Computed values

r2SCAN+rVV10 run on a single Zn adatom on bare AlN(10-10) finished: distance to the nearest N atom (at its lowest site) = 2.07 Å, height above the clean surface's outermost atom (at its lowest site) = 1.65 Å, Bader charge (at its lowest site) = -0.03 e, magnitude of its Hirshfeld spin moment (at its lowest site) = 0.00 μB